Simulation summary

Crystal & Symmetry & Theory & Result \\
\hline
cubic InGa₃Sb₄ & P4̄3m & r2SCAN+rVV10 & highest mode slope 5.3 cm-1/GPa; highest mode Gruneisen parameter 1.30; least Gruneisen parameter of modes from 50 cm-1 -1.9; bulk modulus 53 GPa \\
orthorhombic LiFeSe₄O₁₀ & Pnc2 & r2SCAN+U & vibrational free energy (50 K) 66 meV/atom; vibrational free energy (100 K) 64 meV/atom; vibrational free energy (200 K) 53 meV/atom; vibrational free energy (298 K) 35 meV/atom; vibrational free energy (600 K) -57 meV/atom; vibrational free energy (1000 K) -234 meV/atom \\